Simulation summary

Crystal & Space group & Case & Functional & Remark & Result \\
\hline
Al-vacancy defect near the interface of pseudomorphically strained Al$_{0.25}$Ga$_{0.75}$N on GaN(0001) & - & 1.0 Å into the Al0.25Ga0.75N from interface 2, the N face, (000-1), of GaN against Al0.25Ga0.75N, at a site bonded to 4 N & HSE06 & one site in one model & net spin magnetic moment in charge state -3 0.00 μB; nearest N–N spacing across the vacancy for q = -3 3.54 Å \\
BN & - & B primary knock-on atom (PKA), hexagonal BN structure, bonded to 3 N, 192-atom cell at 0 K, at r2SCAN+rVV10's lattice, kicked about 3° off [0001], 88° from pointing at a bonded neighbour, on a line that passes 0.2 Å from the N atom 3.2 Å ahead, one trajectory after a recoil of 39.1 eV & HSE06 on r2SCAN geometries & not checked against measurements & trajectory's peak potential energy above that of the defect-free crystal 30.41 eV \\
reaction TiCpCl3(g) + 3 SiH3Cl(g) → TiSi2(s) + CpH(g) + SiCl2(g) + 2 H2(g) + 4 HCl(g) & - & - & optB88-vdW//rev-vdW-DF2 & this method missed its lab check, putting depositions too far uphill & electronic reaction energy ΔE$_{r}$ 5.49 eV; reaction free energy at 200 °C with each gas at 1 bar 3.00 eV; reaction free energy at 300 °C with each gas at 1 bar 2.52 eV; reaction free energy at 400 °C with each gas at 1 bar 2.03 eV \\
amorphous InGaZnO4 (cooled at 3 K/ps) & - & Ga atom (bonded to 4 O; 3.04 Å from the defect) at an O vacancy with one H 2.3 Å away (charge -1; as H on metal; the missing O was bonded to 2 In and 1 Ga; the metals nearest to the vacant site are Ga at 1.4 Å, In at 1.8 Å, In at 2.2 Å, Ga at 3.3 Å and Zn at 3.5 Å) & r²SCAN & not checked against measurements; a learned potential made the glass; metals trap two of the electrons, and in HSE06 such forms are almost never as stable as charge +1; without the cell's charged background, about 0.2 eV higher per unit of positive charge; with the core hole its sign may differ & initial-state gallium 1s core-electron binding energy minus its mean value in the film without defects -0.17 eV; ΔE$_{B}$(Ga 1s, initial state) with respect to the same site in the defect-free cell 0.06 eV \\
elementary step SiCl$_{4}$* → SiCl$_{3}$* + Cl* on NiSi$_{2}$(111) (Si termination) with CH$_{3}$ pre-adsorbed at 3.5 per nm² & - & 1.15 nm² cell & harmonic transition-state theory on RPBE//rev-vdW-DF2 & the saddle is mainly another motion than the bond's breaking & 300 °C reverse rate constant per site at unit coverages, log10(k/s⁻¹) -4.1; log10(s$_{r}$) at 300 °C, with s$_{r}$ the reactive sticking coefficient without blocking by the layer -18.3 \\
bare (100) facet of NiO & - & etch step CF3I(g) → CF3 (near the surface, with no covalent bond to it) + I (on 2 Ni) (CF3I breaking its C-I bond), 1.38 nm² cell & RPBE//r2SCAN+rVV10 & not checked against measurements; its electronic state is in doubt; no Hubbard U; the product is barely a minimum & energy change from the separated reactants to the product 1.19 eV \\
interstitial O near the interface of amorphous Al2O3 on amorphous InGaZnO4 & - & 4.4 Å into the amorphous InGaZnO4 from interface 1, bonded to 2 O at charge +2, bonded to 2 Ga + 1 Zn at charge -2 & HSE06 & one site in one model; the defect moves or rebonds away from this site; this method missed its lab check & A$_{iso}$(17O) of the atom with the highest spin population, q = -1 -99.0 MHz \\
monoclinic O$_{2}$Zr & - & $\mathrm{H_{i}}$-$\mathrm{Si_{Zr}}$ complex, charge 0, spin 1/2, about C1 symmetry, nucleus: O with 1 Si at 1.64 Å and 2 Zr at 2.16 to 2.17 Å, 1.64 Å from the atom with the most spin & HSE06 & this charge is never the stable one & principal component of A(¹⁷O) with the smallest absolute value -7.52 MHz; ¹⁷O HFC principal value A$_{ii}$ (second largest in magnitude) -7.95 MHz; oxygen-17 hyperfine interaction tensor eigenvalue farthest from zero -26.5 MHz; core spin-polarisation contribution to A$_{iso}$(¹⁷O) 4.66 MHz \\
TiN/o-ZrO$_{2}$/TiN stack in short circuit ((001)-oriented Pca2_1 film, Ti-terminated (111) electrodes) & - & 8 cation planes thick, rock-salt TiN strained to fit the film, abrupt single-domain model, polarization counted from cubic fluorite, with 1 O added for each outermost cation at its top interface & TASK on r2SCAN+rVV10 geometries & not checked against measurements & Δ[(φ$_{n}$,top + φ$_{n}$,bottom)/2] between polarization states (up − down) 0.17 eV \\
Cl on O's site in amorphous Ga-Zn oxide (Ga:Zn = 1:5) & - & at an O site originally bonded to Ga at 1.82 Å, Zn at 1.94 Å, Zn at 2.07 Å, Zn at 2.11 Å & DD-PBE0 & a learned potential made the glass; not checked against measurements; one site in one model & Fermi level, counted upwards from the conduction band minimum, at which the ion takes two electrons and parts into a neutral O vacancy and a distant ion (charge +1) -0.74 eV \\
AlH3(N(CH3)3) adsorbed on Al/Sc-terminated Al3Sc(111) precovered with 3.0 (Cp) per nm² & - & 2.03 nm² cell & RPBE//rev-vdW-DF2 & the same calculation in rev-vdW-DF2 missed its lab check on clean surfaces; the surface itself rearranges; may include a further rebuilding of the surface & adsorption energy ΔE$_{ads}$ (exothermic negative) -0.02 eV \\
amorphous In-Zn oxide (In:Zn = 5:1) & - & O atom (bonded to 3 In at 2.05 to 2.15 Å), defect-free, quenched sample 6 & HSE06 on r2SCAN geometries & such values missed their lab check; a learned potential made the glass & NQCC C_Q for ¹⁷O 4.59 MHz \\
single Ti adatom at a type-A step edge (square microfacet) of Mg(0001) & - & - & r2SCAN+rVV10 & this method missed its lab check on barriers; the search for paths was incomplete; the adatom is metastable, as it's lower once it enters or rearranges the surface; a saddle lies slightly off the traced path & E$_{d}$ on the upper terrace (hop mechanism) 0.103 eV; step-edge diffusion barrier (hopping along the step's foot) 0.305 eV; step-descent barrier by hopping, from the upper step edge 0.544 eV; Ehrlich–Schwoebel barrier for hopping (step-descent saddle energy minus terrace saddle energy) 0.368 eV; descent saddle-point energy for the exchange mechanism, relative to the upper-edge adsorption site 0.017 eV; saddle-point energy for step descent by exchange relative to the terrace-diffusion saddle point -0.159 eV \\
OH adsorbed on Si-terminated PtSi(011) (axes b < a < c) precovered with 15.8 Si per nm² & - & 1.58 nm² cell & RPBE//rev-vdW-DF2 & the same calculation in rev-vdW-DF2 missed its lab check on clean surfaces; the surface itself rearranges; the layer rearranges into a lower form than its reference; the search may have missed a lower arrangement of the layer & formation energy relative to H$_{2}$O(g) and H$_{2}$(g) -0.96 eV; adsorption energy difference from the bare surface (positive if weaker) 0.25 eV \\
aqueous [Co(C3H3O4)(H2O)5]²⁺ & - & octahedral, singlet, ligand bound by 1 carboxyl O, protonated at carboxyl O; ligand, in any protonation state: malonate & ωB97M-V/SMD//B3LYP-D4 with 12 explicit outer waters & a structure keeps a stray imaginary mode & intrinsic atomic orbital charge summed over the explicit outer waters 0.78 e \\
amorphous HfO$_{2}$ with 6.7 OH/nm² & - & band of the bend of OH bonded to two Hf (the highest in wavenumber of 5 such; one mode per cell) at the reacting site after the step O-H* + O-HfCl3* → (O)2HfCl2* + HCl (earlier: HfCl4 binds at O-H and loses Cl as HCl), 1.2 nm² cell & rev-vdW-DF2 & not checked against measurements; one small patch, and a learned potential made the glass; the product may have lower forms & surface-normal component of the infrared intensity per cell 42 km/mol \\
interstitial O near the interface of amorphous HfO2 on amorphous InGa3Zn2O8 & - & 0.1 Å into the amorphous HfO2 from interface 2, bonded to 1 Hf + 2 O at charge +2, bonded to 2 Hf + 1 In at charge -2 & HSE06 & one site in one model; the glass itself may hold the carrier; this method missed its lab check & (+1/0) charge transition level above the VBM of amorphous HfO$_{2}$ 0.61 eV; E$_{c}$ − E(+1/0), amorphous HfO$_{2}$ 4.94 eV \\
clean Ge(001)-2×1 & - & band of the wag of SiH2 bonded to C and Ge (mixed with the rock of CH3 bonded to Si; Si-C stretch of CH3 bonded to Si; one mode per cell) at the reacting site after the step SiH3CH3(g) → SiH2CH3* + H* (at the two atoms of one dimer (bare Ge and bare Ge)), 2.6 nm² cell & PBEsol & not checked against measurements; the product may have lower forms; rough, from few k-points & total in-plane IR intensity per cell (both components added) 36 km/mol \\
Tm-substituted polar orthorhombic ZrO$_{2}$ with Tm on 6.25% of cation sites and 1.56% of the O sites vacant to compensate it & - & stress-free, one quasi-random Zr30Tm2O63 cell, lowest unconstrained path found for polarization reversal in 32 formula units & PBEsol & not checked against measurements & transition-state energy for polarization switching, relative to the initial polar state 26.5 meV per formula unit \\
exchange equilibrium [Hf(OH)$_{6}$]^2- + C$_{6}$H$_{6}$O <=> [Hf(C$_{6}$H$_{5}$O)(OH)$_{5}$]^2- + H$_{2}$O in aqueous medium & - & ligand, in any protonation state: phenolate & r2SCAN-D4/SMD//B3LYP-D4 with 12 explicit outer waters & not checked against measurements, and ωB97M-V/SMD's mean absolute error on binding constants is 2.5 log units; a structure keeps a stray imaginary mode & decadic logarithm of K$_{eq}$ at 25 °C 5.1 \\
Ru in place of Co at the CoSi(001) (B20) / TiN(111) (Ti-terminated) coincidence interface & - & one solute atom per 1.15 nm², matched at 6:15 surface cells, rotated by 0°, TiN strained by 1.5% and -2.4% & r²SCAN & this method missed its lab check; an idealized interface, with no sites tried inside the TiN; r2SCAN probably overstates its magnetism; the host has moments that may be an artifact; the interface was relaxed in a higher electronic state; the conductor would break within itself first & solute-induced change in the work of separation per solute atom in the Rice-Wang model, solute on the CoSi side after fracture (negative = embrittling) 0.34 eV; ΔW$_{sep}$/A, solute on the CoSi fracture surface 0.05 J m-2 \\
bare (110) facet of InP & - & etch step *PH2 + *PH → *P + PH3(g) (PH3 forming from PH2 and a neighbouring PH; once the site has reacted with 3 HBr), 1.47 nm² cell & ωB97M-V//r2SCAN+rVV10 & not checked against measurements; the initial surface may have a lower form; the reference surface relaxed to a lower form & reaction energy with the adsorbed products as the final state 0.74 eV \\
hydroxylated α-Al$_{2}$O$_{3}$(0001) slab bearing 15.3 bridging OH per square nanometer of surface & - & band of the Al-O stretch of OH bonded to two Al (one mode per cell) at the reacting site after the step O-H* + SiCl4 → O-SiCl3* + HCl, 1.4 nm² cell & PBEsol & not checked against measurements; the product may have lower forms; less sure, as it couples to atoms that were held; rough, from few k-points & total in-plane IR intensity per cell (both components added) 100 km/mol \\
wurtzite GaN & P63mc & Mn on Ga's site next to Zn on Ga's site, charge +1, spin 1, about Cs symmetry, nucleus: Ga with 4 N at 1.90 to 2.04 Å, 3.22 Å from the atom with the most spin, mean of 2 alike & HSE06 & - & ⁶⁹Ga quadrupole coupling constant 28.3 MHz; asymmetry parameter of the electric-field-gradient (EFG) tensor 0.46; Voronoi spin population of the atom 0.008 electrons; spin-up minus spin-down s occupation in the atom's PAW sphere 0.003 electrons; p-orbital spin population in the atom's PAW sphere 0.006 electrons; atomic d spin population ρ$_{d}$ (PAW sphere) -0.001 electrons \\
amorphous GaZnO_x (Ga/Zn = 1/1) & - & O atom (bonded to 1 Ga and 2 Zn; 1.73 Å from the defect) at interstitial H (charge +1; as a hydroxyl; nearest metals Ga at 2.4 Å, Ga at 2.5 Å, Zn at 2.8 Å, Zn at 2.8 Å and Ga at 3.0 Å) & r²SCAN & not checked against measurements; a learned potential made the glass; without the cell's charged background, about 0.2 eV higher per unit of positive charge; with the core hole its sign may differ & initial-state oxygen 1s core-electron binding energy minus its mean value in the film without defects 0.11 eV; ΔE$_{B}$(O 1s, initial state) with respect to the same site in the defect-free cell 0.67 eV \\
strontium-doped monoclinic HfO$_{2}$, S.G. P21/c, 3.12% cation-site doping, O-site vacancies 1.56% compensating and 3.12% uncompensated & - & stress-free, one quasi-random Hf31SrO61 cell & r2SCAN+rVV10 & - & mean Z* of Sr 2.51 e; mean Z* of Hf 5.01 e; mean Z* of O -2.59 e \\
rutile GeO$_{2}$ & P4$_{2}$/mnm & $\mathrm{Si_{Ge}}$-$\mathrm{Al_{Ge}}$ complex, charge 0, spin 1/2, about Cs symmetry, nucleus: Ge with 6 O at 1.83 to 2.02 Å, 2.02 Å from the atom with the most spin & HSE06 & - & ⁷³Ge quadrupolar coupling constant 26.1 MHz; asymmetry parameter of the electric-field-gradient (EFG) tensor 0.52; Voronoi spin population of the atom -0.008 electrons; spin-up minus spin-down s occupation in the atom's PAW sphere -0.002 electrons; p-orbital spin population in the atom's PAW sphere -0.006 electrons; atomic d spin population ρ$_{d}$ (PAW sphere) -0.002 electrons \\
Co/Si-terminated CoSi$_{2}$(110) with adsorbed CHCNH$_{2}$ & - & - & detailed balance with unit sticking on RPBE//rev-vdW-DF2 & the same calculation in rev-vdW-DF2 missed its lab check on binding energies & log10 of the rate constant for desorption in s⁻¹ at 200 °C -3.2; log10 of the rate constant for desorption in s⁻¹ at 300 °C 0.6; log10 of the rate constant for desorption in s⁻¹ at 400 °C 3.2 \\
O at a subsurface interstitial site of Si-terminated NbSi$_{2}$(10$\bar{1}$2) & - & the most weakly bound atom of an adsorbed layer of 9.8 O atoms/nm² (10 per cell), with the others left on the surface, most stable site 2.15 to 4.3 Å deep & RPBE on rescaled rev-vdW-DF2 geometries & the same calculation in rev-vdW-DF2 missed its lab check on pure metals; the layer reconstructs the surface, and other reconstructions may be lower; reference state: metastable, as a structure with one of the layer's atoms under the surface lies lower & relative energy vs. surface O 2.80 eV \\
β-Ga$_{2}$O$_{3}$ & C2/m & $\mathrm{Hg_{Ga}}$ defect, charge 0, spin 1/2, on the Ga site with 6 O at a mean 2.00 Å, about C1 symmetry, nucleus: O with 3 Ga at 1.87 to 2.10 Å and 1 Hg at 2.23 Å, 2.23 Å from the atom with the most spin & r2SCAN on HSE06 geometries & - & ¹⁷O quadrupolar coupling constant C$_{Q}$ -2.31 MHz; Voronoi spin population of the atom 0.140 electrons \\
cobalt substituted on a Ti site at the CSL interface between C54-type TiSi$_{2}$(001) and Ta-terminated WC-type TaN(0001) & - & one solute atom per 1.38 nm², matched at 7:19 surface cells, rotated by 4.2°, TaN strained by -1.2% and -1.8%, with a the shortest axis and c the longest & PBEsol & not checked against measurements; an idealized interface, with no sites tried inside the TaN; may depend strongly on the coverage & energy change on moving the solute from a substitutional site in bulk TiSi$_{2}$ to the most stable segregation site -1.30 eV \\
bixbyite O$_{3}$Y$_{2}$ & - & $\mathrm{Sb_{Y}}$ defect, charge -3, spin 1/2, on the Y site with 6 O at a mean 2.28 Å, about C2 symmetry, nucleus: O with 1 Sb at 2.15 Å and 3 Y at 2.15 to 2.18 Å, 2.15 Å from the atom with the most spin, mean of 2 alike & r2SCAN on HSE06 geometries & this charge is never the stable one; in a test radical the isotropic part was over 25% off the all-electron value & isotropic hyperfine interaction with the oxygen-17 nucleus -29.1 MHz; electron–nuclear dipolar coupling constant T for ¹⁷O (A∥ = A$_{iso}$ + 2T) -13.8 MHz \\